DFT results

| formula | case | theory | remark | log10 of the reverse rate constant in s⁻¹ at 300 °C, per site at unit coverages |
|---|---|---|---|---|
| dissociation of adsorbed HCOOH into adsorbed CHOH and O on O-precovered Ru(10-15) (8.9 O atoms per nm²) | slab cell with a surface area of 1.35 nm² | harmonic transition-state theory on optB88-vdW//rev-vdW-DF2 | the same calculation in rev-vdW-DF2 missed its lab check on clean surfaces' barriers; the layer rearranges into a higher form than its reference, and a lower one may exist; the barrier may be too high, as the path starts above the reactants' lowest state; the search may have missed a lower arrangement of the layer | 6.9 |
| the reaction Si2H6* → 2 SiH3* on Mo(321) precovered with 3.6 N(CH3)2 per nm² | 1.11 nm² cell | harmonic transition-state theory on r2SCAN+rVV10//rev-vdW-DF2 | the same calculation in rev-vdW-DF2 missed its lab check on clean surfaces' barriers; an adsorbed state may be short-lived; the layer rearranges into a higher form than its reference, and a lower one may exist; getting through the layer probably has a higher barrier; only an estimate, as no saddle converged | -17.5 |